Simulation summary

1. tetragonal Sc₄ZrRh₅ (No. 123), Nb on the Zr site (NbZr), site fraction 1/4: vdW-DF3-opt1 density of electronic states g(E) within roughly 0.4 eV on either side of the Fermi level 0.624 states/eV per atom
2. trigonal Pd₂Si (palladium silicide) (No. 157), As on the Si site (AsSi) (site 2 of 2), site fraction 1/9: r²SCAN+SOC density of electronic states g(E) within roughly 0.4 eV on either side of the Fermi level 0.193 states/eV per atom
3. cubic Sc₆Ga₂N (No. 225), Cd on the Ga site (CdGa), site fraction 1/8: r²SCAN density of electronic states g(E) within roughly 0.4 eV on either side of the Fermi level 0.839 states/eV per atom
4. tetragonal TaMnRh₆ (No. 123): PBEsol+SOC density of electronic states g(E) within roughly 0.4 eV on either side of the Fermi level 0.992 states/eV per atom, largest single-site spin moment (m_max) 3.252 μB, magnitude of the largest atomic orbital magnetic moment 0.043 μB